Calculated properties

When Fe1 Mn1 Ta1 Ti1 (P4mm, No. 99) is calculated with DFT (r2SCAN), the Fe 3d orbital occupancy per atom is 6.9 and the DOS-weighted average of E − E$_F$ over occupied Fe 3d states is -1.94 eV. When Na2PbMgF6 (R3) is calculated with DFT (r2SCAN), the Pb 6s orbital occupancy per atom is 1.9, the centroid of the occupied Pb 6s PDOS (E$_{VBM}$ = 0) is -4.38 eV, the Pb 6p orbital occupancy per atom is 0.7, the centroid of the occupied Pb 6p PDOS (E$_{VBM}$ = 0) is -3.20 eV, the F 2p orbital occupancy per atom is 5.8 and the centroid of the occupied F 2p PDOS (E$_{VBM}$ = 0) is -2.42 eV. We ran DFT (r2SCAN) on Al4 Ir1 Pd3 (R3, No. 146) and found that its Ir 5d orbital occupancy per atom is 8.2, its DOS-weighted average of E − E$_F$ over occupied Ir 5d states is -2.95 eV, its Pd 4d orbital occupancy per atom is 9.3, its DOS-weighted average of E − E$_F$ over occupied Pd 4d states is -3.80 eV, its Al 3p orbital occupancy per atom is 2.1 and its DOS-weighted average of E − E$_F$ over occupied Al 3p states is -4.09 eV. We ran r2SCAN+rVV10 on As1 Te5 Y5 (C2/m, No. 12) and found that its Y 4d orbital occupancy per atom is 2.1, its As 4s orbital occupancy per atom is 1.5, its DOS-weighted average of E − E$_F$ over occupied As 4s states is -11.38 eV, its As 4p orbital occupancy per atom is 4.0, its DOS-weighted average of E − E$_F$ over occupied As 4p states is -3.32 eV and its Te 5s orbital occupancy per atom is 1.7.